Computed values

With DFT (r2SCAN), we obtain for SnIn3Sc4 (#25) an absorption cross section per particle volume (C_abs/V) for a small sphere immersed in water, 400 to 700 nm of 19 μm²/μm³ and an absorption cross section per particle volume (C_abs/V) for a small sphere immersed in water, 700 to 1350 nm of 7.6 μm²/μm³.
With DFT (r2SCAN), we obtain for ScMnNi (Imma) an absorption cross section per particle volume (C_abs/V) for a small sphere immersed in water, 400 to 700 nm of 16 μm²/μm³ and an absorption cross section per particle volume (C_abs/V) for a small sphere immersed in water, 700 to 1350 nm of 4.5 μm²/μm³.
Calculations on Cu4Pd2Ca2P5 (#139) with DFT (r2SCAN) yield an absorption cross section per particle volume (C_abs/V) for a small sphere immersed in water, 400 to 700 nm of 12 μm²/μm³ and an absorption cross section per particle volume (C_abs/V) for a small sphere immersed in water, 700 to 1350 nm of 11 μm²/μm³.
Calculations on CaLaRhGe2 (C2/m) with DFT (r2SCAN) yield an absorption cross section per particle volume (C_abs/V) for a small sphere immersed in water, 400 to 700 nm of 18 μm²/μm³ and an absorption cross section per particle volume (C_abs/V) for a small sphere immersed in water, 700 to 1350 nm of 6.8 μm²/μm³.
With DFT (r2SCAN), we obtain for InIr4La2As3 (#115) an absorption cross section per particle volume (C_abs/V) for a small sphere immersed in water, 400 to 700 nm of 13 μm²/μm³ and an absorption cross section per particle volume (C_abs/V) for a small sphere immersed in water, 700 to 1350 nm of 5.6 μm²/μm³.
With DFT (r2SCAN), we obtain for Zr5Fe4Zn (P4/mmm) an absorption cross section per particle volume (C_abs/V) for a small sphere immersed in water, 400 to 700 nm of 12 μm²/μm³ and an absorption cross section per particle volume (C_abs/V) for a small sphere immersed in water, 700 to 1350 nm of 4.6 μm²/μm³.
With DFT (r2SCAN), we obtain for ordered Hf0.5Ti0.5C (#166) an absorption cross section per particle volume (C_abs/V) for a small sphere immersed in water, 400 to 700 nm of 14 μm²/μm³ and an absorption cross section per particle volume (C_abs/V) for a small sphere immersed in water, 700 to 1350 nm of 6.4 μm²/μm³.
Calculations on Sc6IrSb2 (P-62m) with DFT (r2SCAN) yield an absorption cross section per particle volume (C_abs/V) for a small sphere immersed in water, 400 to 700 nm of 15 μm²/μm³ and an absorption cross section per particle volume (C_abs/V) for a small sphere immersed in water, 700 to 1350 nm of 6.4 μm²/μm³.
With DFT (r2SCAN), we obtain for Ga3Ir2Sr2 (#12) an absorption cross section per particle volume (C_abs/V) for a small sphere immersed in water, 400 to 700 nm of 20 μm²/μm³ and an absorption cross section per particle volume (C_abs/V) for a small sphere immersed in water, 700 to 1350 nm of 6.6 μm²/μm³.
With DFT (r2SCAN), we obtain for Al3RuSc (#221) an absorption cross section per particle volume (C_abs/V) for a small sphere immersed in water, 400 to 700 nm of 15 μm²/μm³ and an absorption cross section per particle volume (C_abs/V) for a small sphere immersed in water, 700 to 1350 nm of 5.3 μm²/μm³.
Calculations on Gd3CoNi (C2/m) with DFT (r2SCAN) yield an absorption cross section per particle volume (C_abs/V) for a small sphere immersed in water, 400 to 700 nm of 18 μm²/μm³ and an absorption cross section per particle volume (C_abs/V) for a small sphere immersed in water, 700 to 1350 nm of 5.6 μm²/μm³.
With DFT (r2SCAN), we obtain for CuIrNi2 (#65) an absorption cross section per particle volume (C_abs/V) for a small sphere immersed in water, 400 to 700 nm of 13 μm²/μm³ and an absorption cross section per particle volume (C_abs/V) for a small sphere immersed in water, 700 to 1350 nm of 3.0 μm²/μm³.
Calculations on RuMg3Er2 (#123) with DFT (r2SCAN) yield an absorption cross section per particle volume (C_abs/V) for a small sphere immersed in water, 400 to 700 nm of 17 μm²/μm³ and an absorption cross section per particle volume (C_abs/V) for a small sphere immersed in water, 700 to 1350 nm of 3.9 μm²/μm³.
With DFT (r2SCAN), we obtain for SnNi2Er6 (#71) an absorption cross section per particle volume (C_abs/V) for a small sphere immersed in water, 400 to 700 nm of 17 μm²/μm³ and an absorption cross section per particle volume (C_abs/V) for a small sphere immersed in water, 700 to 1350 nm of 5.7 μm²/μm³.
With DFT (r2SCAN), we obtain for InPd5As (#123) an absorption cross section per particle volume (C_abs/V) for a small sphere immersed in water, 400 to 700 nm of 17 μm²/μm³ and an absorption cross section per particle volume (C_abs/V) for a small sphere immersed in water, 700 to 1350 nm of 3.6 μm²/μm³.
Calculations on Ba2LaAu6 (P6/mmm) with DFT (r2SCAN) yield an absorption cross section per particle volume (C_abs/V) for a small sphere immersed in water, 400 to 700 nm of 25 μm²/μm³ and an absorption cross section per particle volume (C_abs/V) for a small sphere immersed in water, 700 to 1350 nm of 9.3 μm²/μm³.
With DFT (r2SCAN), we obtain for La6In5Al (Immm) an absorption cross section per particle volume (C_abs/V) for a small sphere immersed in water, 400 to 700 nm of 18 μm²/μm³ and an absorption cross section per particle volume (C_abs/V) for a small sphere immersed in water, 700 to 1350 nm of 3.8 μm²/μm³.
With DFT (r2SCAN), we obtain for Au4Pt4Pd (#139) an absorption cross section per particle volume (C_abs/V) for a small sphere immersed in water, 400 to 700 nm of 18 μm²/μm³ and an absorption cross section per particle volume (C_abs/V) for a small sphere immersed in water, 700 to 1350 nm of 3.4 μm²/μm³.
Calculations on Sr3Ba2Si7 (#189) with DFT (r2SCAN) yield an absorption cross section per particle volume (C_abs/V) for a small sphere immersed in water, 400 to 700 nm of 11 μm²/μm³ and an absorption cross section per particle volume (C_abs/V) for a small sphere immersed in water, 700 to 1350 nm of 6.2 μm²/μm³.
With DFT (r2SCAN), we obtain for CaLa2PdPt2Sn3 (Amm2) an absorption cross section per particle volume (C_abs/V) for a small sphere immersed in water, 400 to 700 nm of 16 μm²/μm³ and an absorption cross section per particle volume (C_abs/V) for a small sphere immersed in water, 700 to 1350 nm of 4.2 μm²/μm³.
With DFT (r2SCAN), we obtain for InPdCa (#189) an absorption cross section per particle volume (C_abs/V) for a small sphere immersed in water, 400 to 700 nm of 28 μm²/μm³ and an absorption cross section per particle volume (C_abs/V) for a small sphere immersed in water, 700 to 1350 nm of 4.9 μm²/μm³.
Calculations on AuCu3Pd12 (#123) with DFT (r2SCAN) yield an absorption cross section per particle volume (C_abs/V) for a small sphere immersed in water, 400 to 700 nm of 17 μm²/μm³ and an absorption cross section per particle volume (C_abs/V) for a small sphere immersed in water, 700 to 1350 nm of 3.5 μm²/μm³.
With DFT (r2SCAN), we obtain for Ag5PdMg6 (#10) an absorption cross section per particle volume (C_abs/V) for a small sphere immersed in water, 400 to 700 nm of 17 μm²/μm³ and an absorption cross section per particle volume (C_abs/V) for a small sphere immersed in water, 700 to 1350 nm of 2.0 μm²/μm³.
Calculations on AlGaBa (#129) with DFT (r2SCAN) yield an absorption cross section per particle volume (C_abs/V) for a small sphere immersed in water, 400 to 700 nm of 12 μm²/μm³ and an absorption cross section per particle volume (C_abs/V) for a small sphere immersed in water, 700 to 1350 nm of 3.7 μm²/μm³.